Within PBE0-D3(BJ), gaseous Li(C5Me5) is found to have a distance from the central Li to the ligand C atom of 2.072 Å, an IAO net atomic charge on the central lithium atom of 0.94 e and a q_Bader(Li), central atom of 0.86 e.